First-principles data

Calculations on tetragonal BeAg2SnTe4 [I-42m, No. 121] with DFT-HSE06 yield a highest zone-center phonon frequency of the computed cell of 453.1 1/cm.

With DFT-r2SCAN, we obtain for orthorhombic STO [Pnma, No. 62] (at the lattice parameters of CaTiO3) a highest zone-center phonon frequency of the computed cell of 918.1 1/cm.

With DFT-PBEsol, we obtain for orthorhombic magnesium metastannate [Imma, No. 74] a highest zone-center phonon frequency of the computed cell of 717.8 1/cm.

With DFT-PBEsol, we obtain for orthorhombic Li3ClBr2 [Imm2, No. 44] a highest zone-center phonon frequency of the computed cell of 370.4 1/cm.

With DFT-PBEsol, we obtain for In5AlGa2N8 [Cm] a highest zone-center phonon frequency of the computed cell of 673.9 1/cm and an energy relative to the composition-weighted average of In5Al3N8 and In5Ga3N8 in their Cm forms of 1.520 meV/atom.

With MACE-MPA-0 (machine-learned potential), we obtain for orthorhombic Sc2NiIr [Cmmm, No. 65] a highest zone-center phonon frequency of the computed cell of 253.8 1/cm.

Calculations on orthorhombic antimony oxysulfide [Cmc21, No. 36] with rVV10 yield a highest zone-center phonon frequency of the computed cell of 466.8 1/cm.

With DFT-r2SCAN, we obtain for trigonal ZnCd5O6 [P31m, No. 157] a highest zone-center phonon frequency of the computed cell of 505.1 1/cm and an energy relative to the composition-weighted average of ZnO and CdO in their P63mc forms of 6.003 meV/atom.

Calculations on monoclinic TlCu3S2 [C2/m, No. 12] with DFT-PBEsol yield a highest zone-center phonon frequency of the computed cell of 331.9 1/cm.

With BEEF-vdW, we obtain for orthorhombic Hg4Se3Te [Amm2, No. 38] a highest zone-center phonon frequency of the computed cell of 147.8 1/cm.

Calculations on monoclinic Sr2Sn4Sb3As [Cm, No. 8] with DFT-r2SCAN yield a highest zone-center phonon frequency of the computed cell of 165.4 1/cm and an energy relative to the composition-weighted average of SrSn2Sb2 and SrSn2As2 in their R-3m forms of 8.539 meV/atom.

Calculations on CrAu5 [Cmmm] (-0.75% biaxial strain in the (001) plane) with MACE-MPA-0 (machine-learned potential) yield a highest zone-center phonon frequency of the computed cell of 172.5 1/cm, a total energy per atom referenced to zero strain of 0.626 meV/atom and an avg. in-plane stress (+ = tension) of -0.770 GPa.

With DFT-HSE06, we obtain for Ba3Ca3Bi2SbH3 [R32] a highest zone-center phonon frequency of the computed cell of 773.3 1/cm and an energy relative to the composition-weighted average of BaCaBiH and BaCaSbH in their P-6m2 forms of 0.489 meV/atom.

Calculations on rhombohedral La3MoO6 [R-3, No. 148] with DFT-r2SCAN (remark: not the ground state) yield a highest zone-center phonon frequency of the computed cell of 551.2 1/cm.

Calculations on monoclinic ZnCdSn3O8 [Cm, No. 8] with DFT-HSE06 yield a highest zone-center phonon frequency of the computed cell of 680.0 1/cm.

With DFT-r2SCAN, we obtain for tetragonal CaNbNO2 [P4mm, No. 99] a highest zone-center phonon frequency of the computed cell of 939.8 1/cm.

Calculations on rock-salt yttrium arsenide [Fm-3m, No. 225] with DFT-r2SCAN yield a highest zone-center phonon frequency of the computed cell of 195.8 1/cm.

With DFT-r2SCAN, we obtain for CuAgBi2O4 [C2/m] a highest zone-center phonon frequency of the computed cell of 648.6 1/cm and an energy relative to the composition-weighted average of CuBiO2 and AgBiO2 in their C2/m forms of -3.286 meV/atom.

With DFT-HSE06, we obtain for rhombohedral Co4Sb4TeSe3 [R3, No. 146] a highest zone-center phonon frequency of the computed cell of 302.7 1/cm.

With vdW-DF, we obtain for Se [Cmcm] a highest zone-center phonon frequency of the computed cell of 347.2 1/cm.

With DFT-r2SCAN, we obtain for tetragonal Sr2TiSnO6 [I4/m, No. 87] a highest zone-center phonon frequency of the computed cell of 806.1 1/cm.

With DFT-HSE06, we obtain for Ba3As2P4N8O6 [P-1] a highest zone-center phonon frequency of the computed cell of 1208 1/cm and an energy relative to the composition-weighted average of Ba3P6N8O6 and Ba3As6N8O6 in their P-3 forms of -1.920 meV/atom.

With DFT-r2SCAN, we obtain for tetragonal Cu8SnSi [P4/m, No. 83] a highest zone-center phonon frequency of the computed cell of 288.7 1/cm and an energy relative to the composition-weighted average of Cu4Si and Cu4Sn in their I4/m forms of 5.541 meV/atom.

Calculations on MgHgZnTe3 [P2] with PET-OMat-S (machine-learned potential) yield a highest zone-center phonon frequency of the computed cell of 253.9 1/cm.

With DFT-PBEsol, we obtain for HgMg3S2Te2 [Cm] a highest zone-center phonon frequency of the computed cell of 358.0 1/cm.

Calculations on monoclinic germania [C2/c, No. 15] with DFT-PBEsol yield a highest zone-center phonon frequency of the computed cell of 925.0 1/cm.

With vdW-DF2, we obtain for monoclinic PoSe2 [C2/m, No. 12] a highest zone-center phonon frequency of the computed cell of 170.0 1/cm.

With r²SCAN+D3(BJ), we obtain for SiGeCl4 [Pmn21] a highest zone-center phonon frequency of the computed cell of 609.9 1/cm and an energy relative to the composition-weighted average of SiCl2 and GeCl2 in their Pnma forms of 0.260 meV/atom.

Calculations on ZnAt2 [P-3m1] with r²SCAN+D3(BJ) yield a highest zone-center phonon frequency of the computed cell of 147.4 1/cm.

With r²SCAN+D3(BJ), we obtain for monoclinic Ba4RhAsCl2 [P2/m, No. 10] a highest zone-center phonon frequency of the computed cell of 159.5 1/cm.

Calculations on post-perovskite magnesium metagermanate with rigid-ion Morse (force field) yield a highest zone-center phonon frequency of the computed cell of 848.1 1/cm.

With vdW-DF, we obtain for rhombohedral KNa2Au3SbP [R3m, No. 160] a highest zone-center phonon frequency of the computed cell of 298.1 1/cm.